DFT results

compound; case; theory; remark; result
isolated GaN(0001) slab of 2 cation planes built from the P6_3mc wurtzite phase; 2×2 cell, with 1 × (N³⁻ added on the positive face and N³⁻ taken off on the negative face) per 35 Å² cell, faces named by its polarization as cut; r²SCAN+rVV10; "not checked against measurements; the film left that phase as it relaxed, and what it became depends on the search; the phase may yet survive in DFT"; "mean M–(μ_3-N) bond distance on the face with negative bound charge 1.86 angstrom; mean QTAIM charge of N coordinated by 3 cations at the negative-polarization surface -1.52 e; mean M–(μ_4-N) bond distance on the face with negative bound charge 1.98 angstrom; mean QTAIM charge of N coordinated by 4 cations at the negative-polarization surface -1.58 e"
isolated AlN(11-20) slab of 10 cation planes built from the P6_3mc wurtzite phase; with 1 adsorbed NH3 per face in a 27 Å² surface unit cell; r²SCAN+rVV10; not checked against measurements; "average bond length d_avg of surface N coordinated to 3 metal atoms 1.81 angstrom; avg. Bader charge of surface N (CN = 3) -2.32 e; average bond length d_avg between surface NH and its 3 coordinating cations 1.88 angstrom; mean Bader charge of surface μ_3-NH -1.65 e; mean cation–NH2 bond distance for 1-fold coordinated NH2 at the surface 1.83 angstrom; mean Bader charge qB of surface NH2 ligands bound to 1 metal centre -0.79 e"